First-principles data

Ba7Sr6Hg(O2)14 [P-1], gap: HSE06, wavelength: 589, thickness: 500 by an independent-particle absorption spectrum (r2SCAN, shifted to HSE06's gap) -> computed absorption onset offset E_onset − E_g 0.05 eV, refractive index at a wavelength of 589 nm 1.86, optical anisotropy Δn (589 nm) 0.165
Sr7GdMn8Se8O48 [P1], gap: own, wavelength: 589, thickness: 500 by r2SCAN+U -> computed absorption onset offset E_onset − E_g 1.81 eV, computed Kane energy E_P of the lowest direct interband transition 0.00 eV, refractive index at a wavelength of 589 nm 2.27, optical anisotropy Δn (589 nm) 0.253
orthorhombic aluminum phosphide [Pbca, No. 61], gap: HSE06, wavelength: 589, thickness: 500 by an independent-particle absorption spectrum (r2SCAN, shifted to HSE06's gap) -> computed absorption onset offset E_onset − E_g 0.71 eV, refractive index at a wavelength of 589 nm 2.87, optical anisotropy Δn (589 nm) 0.049; vs lab value: AlP (zincblende, F-43m): refractive index = 3 (298 K)
orthorhombic ordered Sn₀.₅Ge₀.₅O₂ [Pbcn, No. 60], gap: HSE06, wavelength: 589, thickness: 500 by an independent-particle absorption spectrum (r2SCAN, shifted to HSE06's gap) -> computed absorption onset offset E_onset − E_g 0.16 eV, refractive index at a wavelength of 589 nm 1.97, optical anisotropy Δn (589 nm) 0.041
Li8Sr3Ca3CuP3N12 [P21], gap: HSE06, wavelength: 589, thickness: 500 by an independent-particle absorption spectrum (r2SCAN, shifted to HSE06's gap) -> computed absorption onset offset E_onset − E_g 0.42 eV, refractive index at a wavelength of 589 nm 2.20, optical anisotropy Δn (589 nm) 0.099
monoclinic PbCu₁₂Zn₆Ge₅S₂₄ [C2, No. 5], gap: own, wavelength: 589, thickness: 500 by r2SCAN -> computed absorption onset offset E_onset − E_g 0.06 eV, computed Kane energy E_P of the lowest direct interband transition 0.51 eV, refractive index at a wavelength of 589 nm 2.98, optical anisotropy Δn (589 nm) 0.072
hexagonal sodium calcium gadolinium fluoride (NaCa₆GdF₁₆) [P6̄m2, No. 187], gap: HSE06, wavelength: 589, thickness: 500 by an independent-particle absorption spectrum (r2SCAN, shifted to HSE06's gap) -> computed absorption onset offset E_onset − E_g 0.33 eV, refractive index at a wavelength of 589 nm 1.51, optical anisotropy Δn (589 nm) 0.038
wurtzite boron phosphide, gap: HSE06, wavelength: 589, thickness: 500 by an independent-particle absorption spectrum (r2SCAN, shifted to HSE06's gap) -> computed absorption onset offset E_onset − E_g 2.14 eV, refractive index at a wavelength of 589 nm 2.95, optical anisotropy Δn (589 nm) 0.083; vs lab value: BP (F-43m): refractive index = 3.3 (at 496 nm, 298 K, Brewster angle)
tetragonal ordered LiBaMgAlGe₀.₅Si₀.₅N₄ [P4̄, No. 81], gap: HSE06, wavelength: 589, thickness: 500 by an independent-particle absorption spectrum (r2SCAN, shifted to HSE06's gap) -> computed absorption onset offset E_onset − E_g 0.34 eV, refractive index at a wavelength of 589 nm 2.22, optical anisotropy Δn (589 nm) 0.041
triclinic CaFe₄(AsO₄)₂(SO₄)₄ [P1̄, No. 2], gap: HSE06, wavelength: 589, thickness: 500 by an independent-particle absorption spectrum (r2SCAN+rVV10, shifted to HSE06's gap) -> computed absorption onset offset E_onset − E_g 0.04 eV, refractive index at a wavelength of 589 nm 1.83, optical anisotropy Δn (589 nm) 0.064
tetragonal Y₂ThSiON₄ [I4/mcm, No. 140], gap: HSE06, wavelength: 589, thickness: 500 by an independent-particle absorption spectrum (r2SCAN, shifted to HSE06's gap) -> computed absorption onset offset E_onset − E_g 0.45 eV, refractive index at a wavelength of 589 nm 2.61, optical anisotropy Δn (589 nm) 0.011
monoclinic MgUHf₂₂O₂₄N₁₆ [Pm, No. 6], gap: own, wavelength: 589, thickness: 500 by r2SCAN -> computed absorption onset offset E_onset − E_g 0.44 eV, computed Kane energy E_P of the lowest direct interband transition 0.00 eV, refractive index at a wavelength of 589 nm 2.28, optical anisotropy Δn (589 nm) 0.188
orthorhombic perovskite scandium aluminate, gap: G0W0, wavelength: 193, thickness: 500 by an independent-particle absorption spectrum (r2SCAN, shifted to G0W0's gap) -> computed absorption onset offset E_onset − E_g 0.31 eV, refractive index at a wavelength of 193 nm 2.16, optical anisotropy Δn (193 nm) 0.080
triclinic Ba₂Sr₂Ni₈V₈O₃₁F [P1, No. 1], gap: own, wavelength: 800, thickness: 500 by r2SCAN+U -> computed absorption onset offset E_onset − E_g 0.13 eV, computed Kane energy E_P of the lowest direct interband transition 0.01 eV, refractive index at a wavelength of 800 nm 2.30, optical anisotropy Δn (800 nm) 0.058
monoclinic yttrium silver aluminum oxide (Y₂₃AgAl₈O₄₈) [Pm, No. 6], gap: HSE06, wavelength: 589, thickness: 500 by an independent-particle absorption spectrum (r2SCAN, shifted to HSE06's gap) -> computed absorption onset offset E_onset − E_g 0.43 eV, refractive index at a wavelength of 589 nm 1.94, optical anisotropy Δn (589 nm) 0.091
hexagonal potassium niobium oxide (KNbO₂) [P6₃/mmc, No. 194], gap: HSE06, wavelength: 589, thickness: 500 by an independent-particle absorption spectrum (r2SCAN, shifted to HSE06's gap) -> computed absorption onset offset E_onset − E_g 0.43 eV, refractive index at a wavelength of 589 nm 3.17, optical anisotropy Δn (589 nm) 1.380
orthorhombic strontium zinc oxide [Pnma, No. 62], gap: HSE06, wavelength: 589, thickness: 500 by an independent-particle absorption spectrum (r2SCAN, shifted to HSE06's gap) -> computed absorption onset offset E_onset − E_g 0.03 eV, refractive index at a wavelength of 589 nm 1.94, optical anisotropy Δn (589 nm) 0.038
rhombohedral gallium telluride [R3m, No. 160], gap: HSE06, wavelength: 589, thickness: 500 by an independent-particle absorption spectrum (r2SCAN, shifted to HSE06's gap) -> computed absorption onset offset E_onset − E_g 0.79 eV, refractive index at a wavelength of 589 nm 3.25, optical anisotropy Δn (589 nm) 0.206
triclinic NdTiSbO₆ [P1̄, No. 2], gap: HSE06, wavelength: 589, thickness: 500 by an independent-particle absorption spectrum (r2SCAN, shifted to HSE06's gap) (remark: 4f levels left out) -> computed absorption onset offset E_onset − E_g 0.42 eV, refractive index at a wavelength of 589 nm 2.05, optical anisotropy Δn (589 nm) 0.096
rhombohedral manganese hafnium oxide (MnHfO₃) [R3c, No. 161], gap: HSE06, wavelength: 589, thickness: 500 by an independent-particle absorption spectrum (r2SCAN+U, shifted to HSE06's gap) -> computed absorption onset offset E_onset − E_g 0.35 eV, refractive index at a wavelength of 589 nm 2.07, optical anisotropy Δn (589 nm) 0.039
rhombohedral BaMg₆Al₆Ti₂O₂₀ [R3̄, No. 148], gap: HSE06, wavelength: 589, thickness: 500 by an independent-particle absorption spectrum (r2SCAN+U, shifted to HSE06's gap) -> computed absorption onset offset E_onset − E_g 0.07 eV, refractive index at a wavelength of 589 nm 1.84, optical anisotropy Δn (589 nm) 0.038
monoclinic Li₈Ca₅MgSi₄N₁₂ [P2/m, No. 10], gap: HSE06, wavelength: 589, thickness: 500 by an independent-particle absorption spectrum (r2SCAN, shifted to HSE06's gap) -> computed absorption onset offset E_onset − E_g 0.36 eV, refractive index at a wavelength of 589 nm 2.12, optical anisotropy Δn (589 nm) 0.055
orthorhombic thorium tantalum molybdenum oxide (ThTaMoO₆) [Pna2₁, No. 33], gap: HSE06, wavelength: 589, thickness: 500 by an independent-particle absorption spectrum (r2SCAN+U+rVV10, shifted to HSE06's gap) -> computed absorption onset offset E_onset − E_g 0.12 eV, refractive index at a wavelength of 589 nm 2.34, optical anisotropy Δn (589 nm) 0.093
triclinic Ti₁₆Ge₈O₄₇Te [P1, No. 1], gap: HSE06, wavelength: 589, thickness: 500 by an independent-particle absorption spectrum (r2SCAN, shifted to HSE06's gap) -> computed absorption onset offset E_onset − E_g 0.11 eV, refractive index at a wavelength of 589 nm 1.78, optical anisotropy Δn (589 nm) 0.042